First-principles data

Ta2NbWRu2 intermetallic in Cmmm was studied in MACE-MPA-0 (machine-learned potential), where its incompressibility equals 248 GPa.

Within PET-OMat-S (machine-learned potential), full-Heusler GaNi2Zr is found to have an enthalpy of formation of -0.54 eV atom⁻¹.

Au2CuVTe4 in P-42m was studied in DFT (PBEsol) (remark: doubtful: the gap is so narrow that the bands may be inverted), where its CBM effective mass equals 1.33 mₑ.

Li3Ga intermetallic in Fm-3m was studied in DFT-LDA, where its enthalpy of formation equals -0.25 eV atom⁻¹.

Ta2MnRu intermetallic in Fm-3m was studied in r2SCAN+SOC, where its near-Fermi-level density of states (DOS, window half-width ≈ 0.2 eV) equals 0.739 states/eV per atom.

Within r2SCANh+SOC, InGa3P2Sb2 in P-4m2 is found to have a volume of 25.6 A^3/atom.

K2BaCd2O4 in C2/m was studied in DFT (PBEsol), where its enthalpy of formation equals -1.49 eV atom⁻¹.

Within r2SCAN+rVV10, beta-cristobalite silicon dioxide in I-42d (ε_[110] = +2%, uniaxial) is found to have a strain energy per atom of 0.283 meV/atom and a σ_uniaxial (tensile > 0) of 0.990 GPa.

CuAu-ordered CuInS2 in P-4m2 (+3% biaxial strain in the (110) plane) was studied in hybrid DFT (HSE06), where its out-of-plane strain normal to (110) equals -3.902 %.

Within vdW-DF-cx, TaWS4 in P-6m2 is found to have an enthalpy of formation of -1.14 eV atom⁻¹.

Within PET-MAD-S 1.6 (machine-learned potential), TiMoGeC3 in P3m1 (-1.6% biaxial strain in the (0001) plane) (remark: without LO-TO splitting) is found to have a highest-frequency Γ mode without LO–TO splitting of 757 cm-1.

Within HSE06+D3(BJ), InSc3O4Cl2Br2 in Fmm2 is found to have a theoretical bandgap energy of 4.02 eV.

Within optB88-vdW, YCdCu intermetallic in I4mm is found to have a volume of 20.7 A^3/atom.

AgCu2SbTe4 in I-42m (+1.5% biaxial strain in the (110) plane) was studied in MACE-MPA-0 (machine-learned potential), where its strain energy per atom equals 2.610 meV/atom and its average in-plane stress (tensile positive) equals 0.904 GPa.

TiW2Ru intermetallic in Immm was studied in hybrid DFT (HSE06), where its enthalpy of formation equals -0.24 eV atom⁻¹.

Within hybrid DFT (HSE06), HfPt2Ni intermetallic in P4/mmm is found to have a volume of 15.0 A^3/atom.

SrAuSi3 in Fmm2 was studied in DFT (r2SCAN), where its volume equals 19.4 A^3/atom.

Cu2SnTe3 (copper tin telluride) in Imm2 (+1.6% biaxial strain parallel to (001), zero out-of-plane strain) was studied in PBEsol+D3, where its near-Fermi-level density of states (DOS, window half-width ≈ 0.2 eV) equals 0.159 states/eV per atom.

Within DFT (r2SCAN), CdHf3N4 (cadmium hafnium nitride) in Pm-3m is found to have a volume of 12.0 A^3/atom.

Within DFT-LDA, Zn3Cd2In2S8 in F222 (-3.6% biaxial strain in the (001) plane) is found to have a strain energy per atom of 14.18 meV/atom and an average in-plane stress (tensile positive) of -3.003 GPa.

NaZr2BiTe2 (sodium zirconium bismuth telluride) in R-3m (under 1.5 GPa) was studied in DFT-LDA, where its volume equals 25.9 A^3/atom.

Within rev-vdW-DF2, Te2P2Se in R-3m (remark: without LO-TO splitting) is found to have a highest-frequency Γ mode without LO–TO splitting of 315 cm-1.

Au2AgNiIn2 intermetallic in C2 was studied in DFT (PBEsol) (remark: without LO-TO splitting), where its highest-frequency Γ mode without LO–TO splitting equals 233 cm-1.

YPt3B (yttrium platinum boride) in P4mm was studied in DFT (r2SCAN), where its near-Fermi-level density of states (DOS, window half-width ≈ 0.2 eV) equals 0.167 states/eV per atom, its polarization-averaged intraband plasma energy equals 4.242 eV, its ω_p (basal plane) equals 4.083 eV, its free-carrier plasma energy in the c direction equals 4.543 eV, its ρ_0λ averaged over transport directions equals 23.25 10⁻¹⁶ Ω m² and its ρλ figure of merit for basal-plane transport equals 25.45 10⁻¹⁶ Ω m².